Calculated properties

Ga4TeSe2S (Cm), ε_biax = -1.2% in the (001) plane by rev-vdW-DF2 → largest Se–ligand distance in the first coordination shell 2.467 angstrom, (001) out-of-plane strain 0.872 %
WPbSi2O8 (Pmmm) by PBE → volumetric mass density 7.284 g/cc, nearest-neighbor distance averaged over all atoms 1.892 angstrom, lattice parameter along the a axis 3.029 angstrom, unit-cell parameter b 6.491 angstrom, unit-cell edge length c 6.669 angstrom, mean W-site bond distance (CN = 6) 1.985 angstrom